Computed values

Sr2InBi5 intermetallic (#139), started as I4/mmm; DFT-PBEsol; formation energy per atom: -0.48 eV atom⁻¹
Ti4Nb5 intermetallic (#164); PET-MAD-S 1.6 (machine-learned potential); formation energy per atom: 0.07 eV atom⁻¹
Sn4BiAs2 (tin bismuth arsenide) (#1); DFT-r2SCAN (remark: doubtful: it includes the strain energy of another functional's geometry); formation energy per atom: 0.03 eV atom⁻¹
Ta2NbB6 (tantalum niobium boride) (#166); rMS-RPBEl; formation energy per atom: -0.67 eV atom⁻¹
Ba5SrLa2Cd8 intermetallic (#139); PET-MAD-S 1.6 (machine-learned potential); formation energy per atom: -0.35 eV atom⁻¹
HfGeSeTe3 (Cmc21); rev-vdW-DF2; formation energy per atom: -0.55 eV atom⁻¹
YbAu2 intermetallic (#191); DFT-r2SCAN; formation energy per atom: -0.95 eV atom⁻¹
Ir3Sn4 intermetallic (#166); DFT-r2SCAN; formation energy per atom: -0.26 eV atom⁻¹
La2Pd2Cu intermetallic (#12); DFT-PBEsol; formation energy per atom: -0.59 eV atom⁻¹
HfZr3Si8 (P-1); DFT-HSE06 (remark: doubtful: it includes the strain energy of another functional's geometry); formation energy per atom: -0.68 eV atom⁻¹
IrO3 (iridium oxide) (#167); RPA@r²SCAN; formation energy per atom: -0.42 eV atom⁻¹
Mg3 S1 Te2 (#44); PET-OMAD-S (machine-learned potential); formation energy per atom: -1.00 eV atom⁻¹
Pd2Pt6In intermetallic (#44); r²SCAN+SOC (remark: doubtful: it includes the strain energy of another functional's geometry); formation energy per atom: -0.21 eV atom⁻¹
LaZnGa intermetallic (#74); DFT-r2SCAN; formation energy per atom: -0.53 eV atom⁻¹
WMg6 intermetallic (#225); DFT-PBEsol; formation energy per atom: 0.36 eV atom⁻¹
Ga1 In1 S2 Se1 (#8); DFT (LDA) (remark: doubtful: it includes the strain energy of another functional's geometry); formation energy per atom: -0.60 eV atom⁻¹
Ca6 O2 Si1 Sn1 (#123); BLYP (remark: doubtful: it includes the strain energy of another functional's geometry); formation energy per atom: -1.62 eV atom⁻¹
FeNi6Cu intermetallic (#123); DFT-PBEsol; formation energy per atom: -0.03 eV atom⁻¹
VRu4Ge3 (I4/mmm); DFT (LDA); formation energy per atom: -0.29 eV atom⁻¹
Ca3HgO (calcium mercury oxide) (#221); r²SCAN+rVV10; formation energy per atom: -1.55 eV atom⁻¹
Mg2 N3 P1 (#64); WC (remark: doubtful: it includes the strain energy of another functional's geometry); formation energy per atom: -1.04 eV atom⁻¹
FeSnPb intermetallic (#46), spins ferromagnetic; r²SCAN+rVV10 (remark: doubtful: it includes the strain energy of another functional's geometry); formation energy per atom: 0.21 eV atom⁻¹
Hf1 N2 Si1 Zr4 (#187); SevenNet-0 (machine-learned potential); formation energy per atom: -1.04 eV atom⁻¹
Ni4AuAl3 intermetallic (#123); DFT-PBEsol; formation energy per atom: -0.52 eV atom⁻¹